{"formula": "monoclinic Zr2Au", "sg": "C2/m", "case": "element: Au", "xc": "r²SCAN, harmonic", "root-mean-square displacement of Au along one axis at 298 K by r2SCAN [Å]": 0.102}
{"formula": "cubic Au3Cd", "sg": "Pm-3m", "xc": "r²SCAN, harmonic", "root-mean-square displacement of Au along one axis at 298 K by r2SCAN [Å]": 0.110}